We ran DFT (r2SCAN) on Ba2ZnGa3Ge4 (No. 115) and found that its ΔHf is -0.42 eV atom⁻¹.
We ran r2SCAN+rVV10 on tetragonal CsAuBr3 perovskite and found that its me* (∥ ab) is 0.12 mₑ.
We ran DFT (r2SCAN) on ScTa5C6 (No. 12) and found that its imaginary part of the interband dielectric function at 3 eV is 6.4 and its imaginary part of the interband dielectric function at 5 eV is 15.
When C7H8ClN3O4 (No. 9) is calculated with r2SCAN+rVV10, the energy above hull (E_hull) is 340 meV per atom, the energy of cohesion is 4.67 eV atom⁻¹ and the D_calc is 1.70 g/cm^3.
We ran r2SCAN+U on LiAgNpBr6 (No. 163) and found that its number of 4d electrons per silver atom in filled states is 9.9, its occupied Ag 4d band centre relative to the VBM is -1.80 eV, its number of 6d electrons per neptunium atom in filled states is 2.2, its number of 5f electrons per neptunium atom in filled states is 3.8, its occupied Np 5f band centre relative to the VBM is -1.33 eV and its number of 4p electrons per bromine atom in filled states is 5.4.
When YPoBr (No. 59) is calculated with r2SCAN+rVV10, the hole effective mass along a is 0.20 mₑ, the b-axis hole mass mh,b is 0.51 mₑ and the hole eff. mass (c direction) is 8.2 mₑ.
We ran DFT (r2SCAN) on MgAgGa4 (No. 216) and found that its reflectance (λ = 450 nm) is 83 %, its reflectance (λ = 550 nm) is 74 %, its reflectance (λ = 633 nm) is 85 % and its reflectance (λ = 650 nm) is 86 %.
When Fe2Rh3Pd (No. 123) is calculated with DFT (r2SCAN), the imaginary part of the interband dielectric function at 3 eV is 20 and the imaginary part of the interband dielectric function at 5 eV is 6.1.
When SrReO4F (C2/m) is calculated with r2SCAN + SOC, the spin-orbit-induced spin splitting in the valence band is 0.00 meV, the linear spin-splitting coefficient for holes is 0.00 eV Å, the SOC-induced conduction-band spin splitting is 0.00 meV and the coefficient α of the linear-in-k spin splitting in the conduction band is 0.00 eV Å.
We ran DFT (r2SCAN) on CaPdZn (No. 62) and found that its average net Bader charge per Ca atom is 1.37 e, its average net Bader charge per Pd atom is -1.24 e and its average net Bader charge per Zn atom is -0.13 e.
When Mg2NiPd (No. 123) is calculated with DFT (r2SCAN), the imaginary part of the interband dielectric function at 3 eV is 8.5 and the imaginary part of the interband dielectric function at 5 eV is 3.9.
We ran DFT (r2SCAN) on RhPt2Zn8 (Immm) and found that its Fermi-level density of states g(EF) in the presence of SOC is 0.32 per eV per atom and its E_coh with spin-orbit coupling is 2.89 eV atom⁻¹.
When SrCa2Ag (No. 99) is calculated with DFT (r2SCAN), the ΔHf is -0.12 eV atom⁻¹.
We ran DFT (r2SCAN) on the 99Ru Mössbauer spectrum of La6Ru2Zn (No. 12) and found that its Ru isomer shift δ (vs. Ru metal) is 0.15 mm/s, its Ru quadrupole interaction eQV_zz is 0.97 mm/s, its zz component of the Ru electric-field-gradient tensor in its principal axis system is 12.5 ×10²¹ V/m² and its EFG asymmetry (Ru) is 0.21.
When BaAgIn2Ge (No. 107) is calculated with DFT (r2SCAN), the zz component of the In electric-field-gradient tensor in its principal axis system is -8.91 ×10²¹ V/m², the EFG asymmetry (In) is 0.67, the In quadrupolar coupling constant CQ (absolute value) is 166 MHz, the highest nuclear quadrupole resonance frequency of indium is 26.7 MHz, the zz component of the Ge electric-field-gradient tensor in its principal axis system is -2.17 ×10²¹ V/m² and the EFG asymmetry (Ge) is 0.00.
When ZrSnF6 (No. 13) is calculated with r2SCAN+rVV10, the hole effective mass mh* at 15° from the (100) normal is 1.0 mₑ, the hole effective mass at 15° from the c axis is 2.1 mₑ and the b-axis hole mass mh,b is 2.6 mₑ.